First-principles data

| crystal | case | functional | result |
|---|---|---|---|
| gaseous GeMe3(O2CH)⁺ | doublet, cation of: (formato)trimethylgermane | ωB97X-D3(BJ) | Hirshfeld charge of the germanium atom 0.58 e; least positive methyl ligand charge (Hirshfeld) 0.08 e; maximum Hirshfeld charge on a single methyl ligand 0.24 e; Hirshfeld charge on the formato ligand 0.02 e; unpaired spin population on germanium from Hirshfeld analysis 0.12; lowest net spin Nα − Nβ on one Me ligand (Hirshfeld partitioning) 0.04 |
| gaseous GeCl4(NHMe2) | name: tetrachloro(dimethylamine)germanium | ωB97X-D3(BJ) | Hirshfeld charge of the germanium atom 0.41 e; Hirshfeld q_min(Cl) -0.21 e; most positive chlorine Hirshfeld atomic charge -0.14 e; Hirshfeld charge on the dimethylamine ligand 0.23 e |
| gaseous GeF2Cl2⁻ | doublet, anion of: dichlorodifluorogermane | ωB97X-D3(BJ) | Hirshfeld charge of the germanium atom 0.31 e; Hirshfeld charge on each F atom -0.30 e; Hirshfeld charge on each Cl atom -0.36 e; unpaired spin population on germanium from Hirshfeld analysis 0.46; Hirshfeld atomic spin population of each F 0.04; Hirshfeld atomic spin population of each Cl 0.23 |
| gaseous GeF3I | name: trifluoroiodogermane | ωB97X-D3(BJ) | Hirshfeld charge of the germanium atom 0.59 e; Hirshfeld charge on each F atom -0.21 e; Hirshfeld charge of the iodine atom 0.04 e |
| gaseous GeMeBr3 | name: tribromo(methyl)germane | ωB97X-D3(BJ) | Hirshfeld charge of the germanium atom 0.36 e; Hirshfeld partial charge on the methyl (Me) ligand -0.01 e; Hirshfeld charge on each Br atom -0.12 e |
| gaseous GeCl2(thf)⁻ | doublet, in loosely held pieces, anion of: dichloro(tetrahydrofuran)germanium | ωB97X-D3(BJ) | Hirshfeld charge of the germanium atom -0.14 e; Hirshfeld charge on each Cl atom -0.35 e; unpaired spin population on germanium from Hirshfeld analysis 0.80; Hirshfeld atomic spin population of each Cl 0.07 |
| gaseous GeH4 | name: germane | ωB97X-D3(BJ) | Hirshfeld charge of the germanium atom 0.23 e; Hirshfeld charge on each H atom -0.06 e |
| gaseous GeHF3⁻ | doublet, anion of: trifluorogermane | ωB97X-D3(BJ) | Hirshfeld charge of the germanium atom 0.20 e; Hirshfeld charge of the hydrogen atom -0.11 e; Hirshfeld q_min(F) -0.38 e; most positive fluorine Hirshfeld atomic charge -0.33 e; unpaired spin population on germanium from Hirshfeld analysis 0.65; unpaired spin population on hydrogen from Hirshfeld analysis 0.07 |